{"formula": "gaseous SbH2(OSiMe3)⁻", "case": "doublet, anion of: dihydrido(trimethylsiloxo)antimony", "xc": "ωB97X-D3(BJ)", "maximum Hirshfeld spin population on a single terminal H atom bonded to the central Sb": 0.07, "Hirshfeld spin population summed over the trimethylsilanolate ligand": 0.15}